rev-vdW-DF2 predicts that freestanding 1T-HfSe2 monolayer with one Al adatom (remark: such values missed their lab check) has a trap level Et − Ev (2+/+) of -0.49 eV, a trap depth Ec − Et (2+/+) of 1.06 eV and a defect level ε(+2/+1) with respect to the vacuum level of -6.18 eV.

hybrid DFT (HSE06) predicts that oxygen interstitial (O_i) in amorphous Ga-Zn oxide with Ga:Zn = 1:2 (peroxide site, bond lengths at q = 0: O(1)–Ga 1.95 Å, O(1)–Zn 2.07 and 2.25 Å, O(2)–Zn 2.07 and 2.09 Å) (remark: a learned potential made the glass; not checked against measurements, and a related check on crystals missed; one site in one model) has a trap level Et − Ev (0/2-) of 1.25 eV.

hybrid DFT (HSE06) gives a B atom occupying an O lattice site (BO) in A-type lanthanum(III) oxide (at the 1a Wyckoff position with 6 La + 6 O neighbours, average distance 2.94 Å) (remark: r2SCAN misplaces the host's 4f levels; the host's gap may be too narrow) a trap level Et − Ev (2-/3-) of 4.69 eV and a trap depth Ec − Et (2-/3-) of 0.58 eV.

DFT (r2SCAN) gives Na on Mg's site next to a vacancy of O in MgO (Fm-3m) (in its lowest form at each charge) (remark: not checked against measurements) a trap level Et − Ev (0/-) of 3.75 eV, a linear pressure coefficient of ε(0/-1) − E_VBM of 9 meV/GPa and a d(EC − ET)/dp, 0/-1 level of 52 meV/GPa.

G0W0 from r2SCAN + r2SCAN relaxation energies predicts that an Y atom occupying a Si lattice site (YSi) in ZrSiO4 (zirconium(IV) silicate) (I41/amd, No. 141) (remark: the carriers may be the host's own; a charge may not be stable; less sure for a partly filled d or f shell; the host's gap may be too narrow; the carriers probably lie mostly on the host's atoms; not converged with the cell's size; not checked against measurements) has a trap level Et − Ev (3+/2+) of 0.69 eV.

G0W0 from r2SCAN + r2SCAN+rVV10 relaxation energies gives a Mg interstitial defect (Mg_i) in ZnTe (zinc telluride) (remark: a lower state may be missing; the guest may have taken a host atom's site; spin-orbit coupling matters here, and is left out; not converged with the cell's size; not checked against measurements) a trap level Et − Ev (2+/0) of 1.48 eV.

DD-RSH-CAM predicts that a Ru interstitial defect (Ru_i) in InN (indium mononitride) (remark: an unsure finite-size correction; a lower state may be missing; less sure for a partly filled d or f shell; a charge may not be stable; this method missed its lab check) has a trap level Et − Ev (4+/3+) of 0.12 eV and a trap depth Ec − Et (4+/3+) of 0.56 eV.

hybrid DFT (HSE06) gives substrate-free 1L 2H-MoS2 with one W adatom (remark: the same atoms are lower as another defect; such values missed their lab check) a trap level Et − Ev (2+/+) of -0.28 eV, a trap depth Ec − Et (2+/+) of 2.50 eV, a defect level ε(+2/+1) with respect to the vacuum level of -6.66 eV, a trap level Et − Ev (+/0) of 0.78 eV, a trap depth Ec − Et (+/0) of 1.44 eV and a defect level ε(+1/0) with respect to the vacuum level of -5.60 eV.

DD-RSH-CAM predicts that a Mo atom occupying a W lattice site (MoW) in WO3 (tungstic oxide) (P21/c, No. 14) (remark: less sure for a partly filled d or f shell; a charge may not be stable) has a trap level Et − Ev (0/-) of 3.08 eV and a trap depth Ec − Et (0/-) of 0.81 eV.

hybrid DFT (HSE06) gives interstitial O in a non-crystalline In-Ga-Zn mixed oxide (In:Ga:Zn = 2:1:2 by moles of metal) (at a site where it rests at charge 0 as a peroxide ion, with O bonded to Ga at 1.93 Å, In at 2.32 Å, In at 2.50 Å, and O bonded to Ga at 1.99 Å, Zn at 2.05 Å) (remark: a learned potential made the glass; not checked against measurements, and a related check on crystals missed; one site in one model; includes a lasting rearrangement of the glass) a trap level Et − Ev (0/2-) of 1.57 eV.

DD-RSH-CAM gives a Ru atom occupying an Al lattice site (RuAl) in Al3 N4 Y1 (Cm, No. 8) (ordered-alloy cell, site 2a, N coordination number 4, mean interatomic distance to these N atoms 1.95 Å) (remark: less sure for a partly filled d or f shell) a trap level Et − Ev (3+/2+) of 0.90 eV, a trap depth Ec − Et (3+/2+) of 3.36 eV, a trap level Et − Ev (2+/+) of 1.23 eV, a trap depth Ec − Et (2+/+) of 3.04 eV, a trap level Et − Ev (+/0) of 2.27 eV and a trap depth Ec − Et (+/0) of 2.00 eV.

DFT (r2SCAN) predicts that an As atom occupying a Si lattice site next to a B atom occupying a Si lattice site (AsSi–BSi) in α-quartz silicon(IV) oxide (ground-state configuration in each charge state) (remark: not checked against measurements) has a trap level Et − Ev (+/0) of 0.09 eV, a linear pressure coefficient of ε(+1/0) − E_VBM of 43 meV/GPa and a d(EC − ET)/dp, +1/0 level of 50 meV/GPa.